Computed values

Calculations on BBB(ads) → B2(ads) + B(ads) on Al-terminated Al3Ti(110) with r²SCAN+rVV10//rev-vdW-DF2 (remark: not checked against measurements; the surface itself rearranges) yield a ΔEr (each adsorbed species calculated separately) of 0.76 eV.